Calculated properties

When the reaction Ti(CH3)Cl3(g) + 2 SiH3Cl(g) → TiSi2(s) + CH4(g) + 5 HCl(g) is calculated with ωB97M(2) with measured sublimation enthalpies and rev-vdW-DF2's formation energy of the solid (remark: the same calculation in ωB97M-V missed its lab check), the reaction enthalpy ΔH at T = 298 K is 1.81 eV.
When the reaction PtF6(g) + 1/2 B2H6(g) → Pt(s) + BF3(g) + 3 HF(g) is calculated with CCSD(T) with measured sublimation enthalpies, the reaction enthalpy ΔH at T = 298 K is -14.91 eV.
We ran CCSD(T) with measured sublimation enthalpies and rev-vdW-DF2's formation energy of the solid on the reaction 5 MoOCl4(g) + 26 SiH2I2(g) → Mo5Si3(s) + 5 SiCl4(g) + 13 SiI4(g) + 5 SiO(g) + 26 H2(g) and found that its reaction enthalpy ΔH at T = 298 K is -17.38 eV.
We ran ωB97M(2) with measured sublimation enthalpies on the reaction 1/2 [Cu(iPr-amd)]2(g) + 1/2 AlH3(N(CH3)3)(g) → Cu(s) + 1/2 AlH2(iPr-amd)(g) + 1/2 HiPr-amd(g) + 1/2 N(CH3)3(g) (HiPr-amd: N,N'-diisopropylacetamidine, iPr-amd: N,N'-diisopropylacetamidinate) (remark: the same calculation in ωB97M-V missed its lab check) and found that its reaction enthalpy ΔH at T = 298 K is -0.46 eV.
We ran ωB97M(2) with measured sublimation enthalpies on the overall W(s) deposition reaction from WCl<sub>6</sub>(g) and B<sub>2</sub>H<sub>6</sub>(g), releasing 2 BCl<sub>3</sub>(g) and 3 H<sub>2</sub>(g) (remark: the same calculation in ωB97M-V missed its lab check) and found that its reaction enthalpy ΔH at T = 298 K is -2.57 eV.
When the reaction Ni(acac)2(g) + CH3CH(CH3)OH(g) → Ni(s) + 2 Hacac(g) + CH3C(CH3)O(g) (Hacac: acetylacetone (enol), acac: acetylacetonate) is calculated with ωB97M(2) with measured sublimation enthalpies (remark: the same calculation in ωB97M-V missed its lab check), the reaction enthalpy ΔH at T = 298 K is 0.70 eV.
When the reaction Ir(CH2CHCHCH2)Cp(g) + 2/3 O2(g) → Ir(s) + CpH(g) + 5/6 CH2CHCHCH2(g) + 2/3 CO2(g) is calculated with ωB97M-V with measured sublimation enthalpies (remark: this method missed its lab check), the reaction enthalpy ΔH at T = 298 K is -3.09 eV.
We ran CCSD(T) with measured sublimation enthalpies on the net reaction Rh(CH<sub>2</sub>CHCH<sub>2</sub>)(CO)<sub>2</sub> (gas) + 3 O<sub>2</sub> (gas) ⟶ Rh (solid) + 3 CO<sub>2</sub> (gas) + 2 CO (gas) + 5/2 H<sub>2</sub> (gas) and found that its reaction enthalpy ΔH at T = 298 K is -12.38 eV.